{"formula": "breakdown of Rh(C₂H₅)(CO)₂ already adsorbed on rhodium (111) into Rh(CO)₂* and C₂H₅*", "xc": "harmonic transition-state theory on rev-vdW-DF2", "remark": "this method missed its lab check on barriers", "log10(k1/s⁻¹), forward step, T = 200 °C": 8.3, "log10(k1/s⁻¹), forward step, T = 300 °C": 9.0, "log10(k1/s⁻¹), forward step, T = 400 °C": 9.5, "log10 of the backward rate constant in site⁻¹ s⁻¹ at 300 °C and unit coverages": 9.4}
{"formula": "otherwise H-covered Si(110)", "case": "cell's unreacted Si-H bonds (9, held in place) around the step SiH3CH3(g) → SiH2CH3* + H* (at two bonded surface atoms (bare Si and bare Si)), 1.3 nm² cell", "xc": "PBEsol Born charges", "remark": "not checked against measurements; rough, from few k-points", "total integrated IR intensity of their stretching bands before the step (out-of-plane polarization) [km/mol]": 68}
{"formula": "the aqueous oxidation of the Si-H bond of SiH2F-H by HO2⁻", "case": "3 further explicit waters, etchant at 1 mol/L, multistep oxidation", "xc": "ωB97M-V/C-PCM//B3LYP-D4", "remark": "this method missed its lab check; the change with temperature is unreliable; probably too high, as this functional overestimates saddles with a long O-O bond", "log10 of the Eyring rate constant per bond (s⁻¹) at 80 °C and 1 M etchant": 1.5}
{"formula": "CF₂ on the chlorinated (1̄11) surface of monoclinic HfO₂, carrying 2.3 terminal and 6.9 bridging Cl per nm²", "case": "molecular adsorption, coverage 0.76 nm⁻²", "xc": "r2SCAN+rVV10", "remark": "at best metastable, as a reacted form is lower in r2SCAN+rVV10", "E_def,surf [eV]": 0.59, "adsorbate deformation energy [eV]": 0.02, "interaction energy of adsorbate and substrate frozen in their adsorbed geometries [eV]": -1.06, "nonlocal correlation contribution to the adsorption energy (dispersion) [eV]": -0.22, "change in zero-point vibrational energy on adsorption [eV]": 0.09, "largest harmonic wavenumber of the adsorbed species [cm-1]": 1259}